crystal; symmetry; functional; photon energy hν at the 1 per micron onset of direct absorption [eV]; calculated optical absorption onset relative to E_g [eV]; photon energy hν at the 10 per micron onset of direct absorption [eV]; direct absorption coefficient at 589 nm [per μm]; limiting efficiency of a 0.5-micrometre-thick solar cell based on the direct absorption spectrum [%]
Mg(HF)2(AsF6)2; P-1; r2SCAN+rVV10 shifted to the HSE06 gap; 8.12; 0.16; 8.76; 0.00; 0.0
Li7AmO6; R3; r2SCAN shifted to the HSE06 gap; 3.10; 0.31; 4.51; 0.00; 3.3
CsRb2CoCl5; I4/mcm; r2SCAN+U+rVV10 shifted to the HSE06 gap; 4.74; 0.08; 5.97; 0.00; 0.0
InF3; Pnma; r2SCAN shifted to the HSE06 gap; 6.79; 0.37; 7.22; 0.00; 0.0